Simulation summary

| compound | space group | case | theory | remark | result |
|---|---|---|---|---|---|
| thortveitite-type cadmium pyrovanadate | - | -1.2% biaxial strain in the (001) plane | DFT (PBE) | - | direction-averaged hole mass mh (harmonic mean) 2.073 m0; elastic strain energy 1.212 meV/atom; average of the two in-plane principal stresses (tension taken as positive) -1.011 GPa |
| SnZnO2 | Cm | - | DFT-LDA | - | direction-averaged hole mass mh (harmonic mean) 0.362 m0 |
| Be3ZnO4 | Amm2 | - | DFT (PBEsol) | - | direction-averaged hole mass mh (harmonic mean) 1.305 m0 |
| Ge2CO6 | C2 | - | DFT (r2SCAN) | - | direction-averaged hole mass mh (harmonic mean) 3.617 m0 |
| CdSiO3 (cadmium metasilicate) | Imm2 | on the lattice of ZnSiO3 | DFT (r2SCAN) | - | direction-averaged hole mass mh (harmonic mean) 0.946 m0 |
| CaAl2HfO6 | P4/mmm | on the lattice of SrAl2HfO6 | DFT (PBE) | doubtful | direction-averaged hole mass mh (harmonic mean) 0.837 m0 |
| MgCd2Zn5Te8 | P3m1 | - | DFT (PBE) | - | direction-averaged hole mass mh (harmonic mean) 0.268 m0 |
| quartz-type aluminium arsenate | - | - | LAK | doubtful | direction-averaged hole mass mh (harmonic mean) 4.056 m0 |
| ordered Mg0.25Hg0.75S | Pm | - | DFT (PBEsol) | doubtful: the gap is so narrow that the bands may be inverted | direction-averaged hole mass mh (harmonic mean) 0.118 m0 |
| ScBi2FeO6 | R3 | - | DFT (PBEsol) | - | direction-averaged hole mass mh (harmonic mean) 3.266 m0; largest local magnetic moment (spin contribution) 3.938 μB |
| t-zirconium oxide | - | - | DFT (PBEsol) | doubtful | direction-averaged hole mass mh (harmonic mean) 1.575 m0 |
| MgSnSi2O7 | C2 | +2.25% shear strain between [001] and [010] | DFT (PBE) | doubtful | direction-averaged hole mass mh (harmonic mean) 2.422 m0 |
| In2GaAlO6 | P-6m2 | +0.8% uniaxial strain along [0001] | optB88-vdW | - | direction-averaged hole mass mh (harmonic mean) 1.868 m0 |
| WTeO6 | P21 | - | DFT (PBE) | - | direction-averaged hole mass mh (harmonic mean) 1.397 m0 |
| Sr3Ti2PbO9 | P4/mmm | - | DFT (PBE) | - | direction-averaged hole mass mh (harmonic mean) 0.565 m0 |
| ordered In0.5Al0.5Sb | P3m1 | +2% uniaxial strain along [11-20], other dimensions held | GLLB-SC | - | direction-averaged hole mass mh (harmonic mean) 0.115 m0 |